Calculated properties

At the HSE06 level, Mg3Ru(SO4)4 (C2/m) shows a theoretical band gap with spin-orbit coupling of 3.51 eV, a density of 3.44 g/cm³ and an energy above competing phases of 26 meV/atom.
According to HSE06, In12Ga11Si2P23 (P3m1) has a theoretical band gap with spin-orbit coupling of 0.49 eV, a density of 4.37 g/cm³ and an energy above competing phases of 67 meV/atom.
At the r2SCANh level, TlAgMg24Cd6O32 (Cm) shows a theoretical band gap with spin-orbit coupling of 1.90 eV, a density of 4.23 g/cm³ and an energy above competing phases of 124 meV/atom.
According to HSE06, K7AgV8Te8O48 (P-3) has a theoretical band gap with spin-orbit coupling of 2.29 eV.
According to HSEsol, Ti16Ge8O47Te (P1) has a theoretical band gap with spin-orbit coupling of 3.27 eV, a density of 2.66 g/cm³ and an energy above competing phases of 138 meV/atom.
At the HSE06 level, NiB48As8 (Cm) shows a theoretical band gap with spin-orbit coupling of 2.13 eV.
According to HSE06, InGa5Al2N8 (I-4m2) has a theoretical band gap with spin-orbit coupling of 3.02 eV.
At the r2SCAN's bands with HSE06's correction to the gap (with spin-orbit coupling) level, AlGeTe (R-3m) (temperature: 300, carriers: holes, doping: 19) shows a theoretical band gap with spin-orbit coupling of 1.22 eV.
At the HSE06 level, Mg5RuTe36O78 (P3) shows a theoretical band gap with spin-orbit coupling of 1.97 eV.
According to HSE06, Tl2Ag5In5(SO4)12 (P2/m) has a theoretical band gap with spin-orbit coupling of 3.66 eV, a density of 4.16 g/cm³ and an energy above competing phases of 7 meV/atom.
According to r2SCANh, TlIn4Al6IrO18 (P-31m) has a theoretical band gap with spin-orbit coupling of 1.52 eV, a density of 6.73 g/cm³ and an energy above competing phases of 68 meV/atom.
At the HSE06 level, Ba7SrPb6Ti2O24 (R3) shows a theoretical band gap with spin-orbit coupling of 1.64 eV, a density of 7.87 g/cm³ and an energy above competing phases of 22 meV/atom.
According to HSE06, K3Zn4InF12 (Im-3m) has a theoretical band gap with spin-orbit coupling of 5.05 eV.
At the r2SCANh level, Zn3Be8SiTe12 (P1) shows a theoretical band gap with spin-orbit coupling of 1.05 eV, a density of 5.10 g/cm³ and an energy above competing phases of 101 meV/atom.
According to B3LYP, Ca15Sn16RuO48 (R3) has a theoretical band gap with spin-orbit coupling of 2.33 eV.
According to r2SCANh, Zn16ReP7N24 (Cm) has a theoretical band gap with spin-orbit coupling of 1.71 eV and an energy above competing phases of 25 meV/atom.